Simulation summary

When B2O6U (C2/c) is measured, the density is 5.1 g/cm³ (calculated from X-ray cell, X-ray diffraction). r2SCAN+rVV10 gives B2O6U (C2/c) a volumetric mass density of 5.27 g/cm3, a formation energy ΔEcp relative to the most competing phases of -12 meV/atom and an atomization energy per atom of 6.85 eV per atom.